cubic Y2PdAg (space group Fm-3m), silver-site zinc (Zn_Ag), 1 in 8 / DFT-PBEsol / electronic density of states near the Fermi level (within about 0.4 eV): 0.708 states/eV per atom
A15 Nb3In, indium-site palladium (Pd_In), 1 in 8 / DFT-HSE06 / electronic density of states near the Fermi level (within about 0.4 eV): 0.930 states/eV per atom
orthorhombic Nb4GaTe6Se2 (space group Imm2), neutral tellurium-on-selenium antisite defect (Te_Se), 26-atom cell / MGGAC (remark: doubtful: the average over energy may be far from the value at the Fermi level itself, and can even change the other way) / electronic density of states near the Fermi level (within about 0.4 eV): 0.426 states/eV per atom
cubic HfZrAl4 (space group F-43m) / DFT-PBEsol / electronic density of states near the Fermi level (within about 0.4 eV): 0.373 states/eV per atom
cubic Ti4Co7Ge6 (space group Im-3m), titanium-site nickel (Ni_Ti), 12.5% Ni / optB88-vdW / electronic density of states near the Fermi level (within about 0.4 eV): 0.700 states/eV per atom
LaRh2NiGa4 (space group R-3m) / SG4 / electronic density of states near the Fermi level (within about 0.4 eV): 0.481 states/eV per atom
tetragonal Pt9CuZn2 (space group P4/mmm) / r2SCAN+SOC / electronic density of states near the Fermi level (within about 0.4 eV): 0.742 states/eV per atom
hexagonal SrAuSi (space group P6_3/mmc) / DFT-HSE06 (remark: doubtful) / electronic density of states near the Fermi level (within about 0.4 eV): 0.487 states/eV per atom
tetragonal BaCaLa (space group P4/nmm), neutral calcium-on-lanthanum antisite defect (Ca_La), 24-atom cell / r2SCAN+SOC / electronic density of states near the Fermi level (within about 0.4 eV): 1.457 states/eV per atom
orthorhombic TiMo3S6Se2 (space group Pmm2), neutral molybdenum-on-titanium antisite defect (Mo_Ti), 48-atom cell / OFR2 / electronic density of states near the Fermi level (within about 0.4 eV): 0.271 states/eV per atom
CaPd2Ga3 (space group P6/mmm), Y substituting for Ca, 1 in 6 / rev-vdW-DF2 / electronic density of states near the Fermi level (within about 0.4 eV): 0.429 states/eV per atom
tetragonal La2CoNiN (space group P4/mmm) / DFT-HSE06 / electronic density of states near the Fermi level (within about 0.4 eV): 0.428 states/eV per atom
triclinic Pd5Se2 (space group P-1) / HISS / electronic density of states near the Fermi level (within about 0.4 eV): 0.374 states/eV per atom
BiSb5Te8 (space group Immm) / AM05 / electronic density of states near the Fermi level (within about 0.4 eV): 0.385 states/eV per atom
Pd9Ag2Sn (space group P4/mmm), Cd substituting for Sn, 1 in 4 / r2SCAN+D3(BJ)-ATM / electronic density of states near the Fermi level (within about 0.4 eV): 0.806 states/eV per atom
monoclinic Ca3La3Pd4 (space group C2) / DFT-PBEsol / electronic density of states near the Fermi level (within about 0.4 eV): 0.756 states/eV per atom